First-principles data

| crystal | space group | system | functional | result |
|---|---|---|---|---|
| Cl₂Mg | - | two-dimensional structure | HSEsol | electron affinity (EA) 1.79 eV |
| NaSbSe₂ | R3̄m | cell parameters taken from NaAsSe₂ | PBEsol | average nearest-neighbor distance 2.821 angstrom; average nearest-neighbor distance at the 6-coordinate Sb site 2.806 angstrom |